Calculated properties

| formula | symmetry | case | theory | remark | result |
|---|---|---|---|---|---|
| vanadium mononitride (VN) | No. 187 | rhenium at an interstitial site (Reᵢ) | DFT-r2SCAN | not checked against measurements; it pushes an atom of V off its site | solution energy (against bulk Re) 11.73 eV |
| vanadium aluminum carbide (V₂AlC) | No. 194 | cadmium replacing aluminum (Cd_Al) | optB86b-vdW on r2SCAN geometries | not checked against measurements | solution energy (against bulk Cd and bulk Al) 1.17 eV |
| tungsten (W) | No. 223 | vacancy-trapped bromine, Br in V_W at the preferred W site, CN = 10 W, vacancy cost included, Br supplied by HBr with H₂ given off | r2SCAN+rVV10 on rescaled r2SCAN geometries | not checked against measurements | solution energy (without zero-point energy) 5.48 eV; solution energy (with zero-point energy from r2SCAN) 5.49 eV |
| ScAl | Pm-3m | Ta on Sc's site, rich limits set by the pure elements or spontaneous vacancies, ignoring other compounds | PBEsol on r2SCAN geometries | not checked against measurements | solution energy (Sc-rich, Ta from bulk Ta) 1.40 eV; solution energy (Al-rich, Ta from bulk Ta) 0.46 eV |
| iridium dioxide (IrO₂) | No. 136 | N bound to the O vacancy, N neighboring 3 Ir and 1 O, vacancy creation included, reference states: N₂(g) for added N, elemental oxygen for removed O | r2SCAN+rVV10 on rescaled r2SCAN geometries | not checked against measurements | solution energy (without zero-point energy) 1.93 eV; solution energy (with zero-point energy from r2SCAN) 1.98 eV |
| an extra Y atom in amorphous silicon oxycarbide with 9% C and no H | - | charge +3, Fermi level at mid-gap, mean over cells' lowest sites | DD-PBE0 on r2SCAN geometries | not checked against measurements; the glass is a bond-switching model | solution energy (against a free Y atom) -4.74 eV |
| ditungsten nitride (W₂N) | No. 141 | manganese at an interstitial site (Mnᵢ) | RPBE on r2SCAN geometries | not checked against measurements; the host's order may not be its lowest | solution energy (against bulk Mn) 4.41 eV |
| single interstitial Mo atom in a-CaMgSi₂O₆ | - | q = +2 e, Fermi level in mid-gap, arithmetic mean over the global-minimum sites of the cells | DFT-r2SCAN | not checked against measurements; a learned potential made the glass | solution energy (against bulk Mo) 2.01 eV; solution energy (against a free Mo atom) -3.60 eV |
| dinickel silicide (Ni₂Si) | No. 62 | manganese at an interstitial site (Mnᵢ) | optB86b-vdW on r2SCAN geometries | not checked against measurements; it pushes an atom of Ni off its site | solution energy (against bulk Mn) 3.41 eV |
| niobium monocarbide (NbC) | No. 225 | indium replacing carbon (InC) | RPBE on r2SCAN geometries | not checked against measurements; the ideal crystal is unstable in this method | solution energy (against bulk In and diamond) 6.91 eV |
| titanium monosilicide (TiSi) | No. 62 | platinum replacing titanium (PtTi) | PBEsol on r2SCAN geometries | not checked against measurements | solution energy (against bulk Pt and bulk Ti) 1.89 eV |
| an extra Ga atom in amorphous La2Si2O7 | - | charge +1, Fermi level at mid-gap, mean over cells' lowest sites | r2SCAN+rVV10 on r2SCAN geometries | not checked against measurements; a learned potential made the glass | solution energy (against bulk Ga) 0.17 eV; solution energy (against a free Ga atom) -2.86 eV |
| single interstitial Ni atom in a-La₂Hf₂O₇ | - | q = -1 e, Fermi level in mid-gap, arithmetic mean over the global-minimum sites of the cells | r2SCAN+rVV10 on r2SCAN geometries | not checked against measurements; a learned potential made the glass | solution energy (against bulk Ni) 3.13 eV; solution energy (against a free Ni atom) -1.72 eV |
| niobium diboride (NbB₂) | No. 191 | iridium replacing niobium (IrNb) | PBEsol on r2SCAN geometries | not checked against measurements | solution energy (against bulk Ir and bulk Nb) 3.66 eV |
| tantalum hemicarbide (Ta₂C) | No. 164 | nitrogen at an interstitial site (Nᵢ), ground-state configuration, N adjacent to 6 Ta and 2 C, for NH₃ reacting to give dissolved N and free H₂ | DFT-r2SCAN | not checked against measurements | solution energy (without zero-point energy) -0.18 eV; solution energy (with zero-point energy) -0.59 eV |
| vanadium disilicide (VSi₂) | No. 180 | Br bound to the V vacancy, Br coordinated by 4 V and 8 Si, one Si displaced from its site onto the V sublattice, vacancy formation energy included, Br from HBr with H₂ as by-product, removed V referenced to elemental V | PBEsol on rescaled r2SCAN geometries | not checked against measurements | solution energy (without zero-point energy) 7.05 eV; solution energy (with zero-point energy from r2SCAN) 7.06 eV |
| Al1 N1 Ti2 | No. 194 | zinc at an interstitial site (Znᵢ) | PBEsol on r2SCAN geometries | not checked against measurements | solution energy (against bulk Zn) 1.63 eV |
| amorphous SiO₂ with one OH group to six Si, containing one interstitial Y atom | - | q = +1 e, Fermi level in mid-gap, arithmetic mean over the global-minimum sites of the cells | DD-PBE0 on r2SCAN geometries | not checked against measurements; the glass is a bond-switching model | solution energy (against a free Y atom) -8.03 eV |
| single interstitial Rh atom in a-Al₂SiO₅ | - | q = +3 e, Fermi level in mid-gap, arithmetic mean over the global-minimum sites of the cells | PBEsol on r2SCAN geometries | not checked against measurements; a learned potential made the glass | solution energy (against bulk Rh) 5.89 eV; solution energy (against a free Rh atom) -0.78 eV |
| titanium disilicide (TiSi₂) | No. 70 | rhenium replacing silicon (ReSi), chemical potentials bounded by the elemental phases or spontaneous vacancy formation, competing compounds not considered | RPBE on r2SCAN geometries | not checked against measurements | solution energy (Ti-rich, Re from bulk Re) 0.84 eV; solution energy (Si-rich, Re from bulk Re) 1.62 eV |
| tantalum diboride (TaB₂) | No. 191 | F bound to the Ta vacancy, F with 1 B neighbours, host B displaced off lattice sites, vacancy formation included, F from HF releasing H₂, removed Ta referenced to the pure element | RPBE on rescaled r2SCAN geometries | not checked against measurements; the real crystal is probably full of vacancies, unlike this ideal one | solution energy (without zero-point energy) 2.94 eV; solution energy (with zero-point energy from r2SCAN) 2.93 eV |
| single interstitial Co atom in a-TiSi₂O₆ | - | q = +1 e, Fermi level in mid-gap, arithmetic mean over the global-minimum sites of the cells | DD-PBE0 on r2SCAN geometries | not checked against measurements; a learned potential made the glass; charge or spin leaves the guest in some cells; the glass settled further in some cells; this method may prefer other sites | solution energy (against a free Co atom) -3.62 eV |
| palladium silicide (Pd₂Si) | No. 189 | tungsten replacing silicon (WSi), most favorable crystallographically distinct site, rich conditions limited only by the pure elements or spontaneous vacancies, no other intermetallics or compounds included | RPBE on r2SCAN geometries | not checked against measurements | solution energy (Pd-rich, W from bulk W) 1.42 eV; solution energy (Si-rich, W from bulk W) 3.40 eV |
| single interstitial Mn atom in a-HfO₂ | - | q = +4 e, Fermi level in mid-gap, arithmetic mean over the global-minimum sites of the cells | HSE06 on r2SCAN geometries | not checked against measurements; a learned potential made the glass; the glass settled further in some cells | solution energy (against a free Mn atom) -1.14 eV |